Computed values

[HSE06] InCl (indium(I) chloride) (space group Pm-3m, no. 221): calculated E_gap = 1.64 eV
[HSE06] Ca7La16BeSn8O48 (space group P1, no. 1): calculated E_gap = 5.52 eV
[r²SCAN] ordered Zr3Ge0.5Si0.5 (space group Amm2, no. 38): calculated E_gap = 0.00 eV
[r²SCAN] Hf2Ta6N9 (space group Amm2, no. 38): calculated E_gap = 0.00 eV
[GW (G0W0@r2SCAN)] K4P2O6·4H2O (space group Cc, no. 9): calculated E_gap = 7.70 eV
[HSE06] YHfNbO6 (space group P2/c, no. 13): calculated E_gap = 5.17 eV
[HSE06+D3] TlYSe2 (space group Fd-3m): calculated E_gap = 1.55 eV
[HSE06 with spin-orbit coupling] AgBiO2 (space group R-3m): calculated E_gap = 1.45 eV
[evGW0] Na2Ge2O5 (sodium digermanate) (space group P21/c, no. 14): calculated E_gap = 6.81 eV
[HSE06] As2O3 (arsenic(III) oxide) (space group Cc, no. 9): calculated E_gap = 5.24 eV; vs lab value: As2O3 (monoclinic, P21/c): band gap 4.0 eV
[HSE06] KGaSiTe4 (space group P4/nbm, no. 125): calculated E_gap = 1.22 eV
[HSE06] Gd7LuSi6O24 (space group R3, no. 146): calculated E_gap = 6.49 eV